Simulation summary

1. V10Mn (space group C2/m), (100) surface, 20.6 Å film: LDA density of states within about 0.2 eV of the Fermi level 1.424 states/eV per atom
2. Ni₄PdSc (space group F-43m), neutral scandium vacancy, periodic cell with 24 atoms: HISS density of states within about 0.4 eV of the Fermi level 0.642 states/eV per atom
3. Co₂RhMgC (space group P4/mmm), neutral magnesium antisite on the rhodium site, periodic cell with 30 atoms: HSE (remark: doubtful: the run may have ended in a false, metastable or unconverged electronic or spin state) density of states within about 0.4 eV of the Fermi level 0.236 states/eV per atom, spin polarisation near the Fermi level 5.77 %, net spin moment of the cell 16.51 μB, largest spin moment on one atom 1.677 μB
4. In₂Ca₂SrGe (space group Cmcm): r²SCAN+D3(BJ) density of states within about 0.4 eV of the Fermi level 0.410 states/eV per atom
5. InPdBa (space group P2₁3): LDA (remark: doubtful: it includes the strain energy of another functional's geometry) energy of formation -0.5 eV/atom
6. ZrSnO4 (space group C2/c), (001) surface, 3.8 Å film: LDA (remark: doubtful: it includes the strain energy of another functional's geometry) surface energy 1.2 J/m2
7. Al (space group Fm-3m), Ta substituting for Al, 1.85% Ta: r²SCAN+SOC (remark: doubtful: the k-mesh, or the interpolation on it, may be too coarse) density of states within about 0.4 eV of the Fermi level 0.347 states/eV per atom
8. K₂N₂F (space group C2/m), (0 1 0) facet, 7.6 Å thick: rMS-RPBEl density of states within about 0.2 eV of the Fermi level 0.668 states/eV per atom
9. W₇Ti (space group P-4m2), zirconium substituting for titanium, 1/4 substitution: HSE substitution energy 0.8 eV
10. SrNi4Cu8 (space group C2/m): HSE12s density of states within about 0.4 eV of the Fermi level 0.281 states/eV per atom
11. W₂S₂SeTe (space group Cm), free-standing 2D crystal, 1-layer: r²SCAN+D3(BJ) mean electron mass 0.40 m_e
12. InZn₂Sb₂ (space group P-3m1): SevenNet-0 (machine-learned potential) energy of formation 0.0 eV/atom
13. ordered Ge₀.₂Si₀.₈ (space group I4₁/a), antimony substituting for germanium, 1/8 substitution: optB88-vdW (remark: doubtful: it includes the strain energy of another functional's geometry) substitution energy 1.1 eV
14. Ga₂Pt₂CaBa (space group P-3m1), hafnium substituting for calcium, 1/4 substitution: PET-OMAD-S (machine-learned potential) substitution energy -0.2 eV
15. GaPd₂Y₃ (space group P4/mmm), zirconium substituting for yttrium (8-fold site), 1/12 substitution: HSE (remark: doubtful: it includes the strain energy of another functional's geometry) substitution energy 0.9 eV
16. ZnCo₂Si (space group Fm-3m): r²SCAN lattice constant a 5.560 Å, density 8.168 g/cm³, mean distance to the nearest neighbour 2.407 Å, shortest distance between two atoms 2.407 Å
17. Zr₂N₂Te (space group P6₃/mmc), (11-20) facet, 5.5 Å thick: HSE (remark: doubtful: it includes the strain energy of another functional's geometry) surface energy 1.0 J/m2
18. Co₂LuGe₂ (space group I4/mmm), (1 0 0) facet, 3.9 Å thick: HSE (remark: doubtful: it includes the strain energy of another functional's geometry) surface energy 1.9 J/m2
19. In₄CuCa (space group P2₁/m), neutral indium antisite on the copper site, 24-atom supercell, elemental reference states: optB88-vdW (remark: doubtful: it includes the strain energy of another functional's geometry) defect formation energy 1.4 eV
20. V₃Ti₅C₂N₂ (space group Cm), silicon substituting for carbon (next to 3 Ti and 3 V), 1/4 substitution: HSE density of states within about 0.4 eV of the Fermi level 0.415 states/eV per atom
21. Ag₂Sr₂Ge (space group C2/c): PET-OMat-S (machine-learned potential) shear modulus (Hill average) 15.91 GPa, Young's modulus (Hill average) 42.13 GPa, Poisson's ratio (Hill average) 0.324, longitudinal speed of sound in a polycrystal 3.253 km/s, transverse speed of sound in a polycrystal 1.661 km/s, elastic Debye temperature 185.4 K
22. CaMgCu (space group Pbcm): r²SCAN density of states within about 0.4 eV of the Fermi level 0.481 states/eV per atom
23. Be3HgTe4 (space group P-43m): HSE energy of formation -0.4 eV/atom
24. Al₆Ag (space group C2/m): GAM density of states within about 0.4 eV of the Fermi level 0.363 states/eV per atom